Q: What does HSE06 on r²SCAN geometries give for an O atom (bonded to 1 In, 1 Ga and 1 Zn; to 1 In, 2 Ga and 1 Zn without the defect; 3.31 Å from the defect) at interstitial H (charge +1; as a hydroxyl; nearest metals In at 2.6 Å, In at 2.6 Å, Zn at 3.7 Å, Zn at 3.7 Å and Zn at 3.8 Å) in amorphous InGaZnO4 of low density (4.75 g/cm³) (remark: such values missed their lab check; a learned potential made the glass; the sign means little, as η is near 1)?
A: The electric quadrupole coupling constant C_Q of the O-17 nucleus is -5.84 MHz.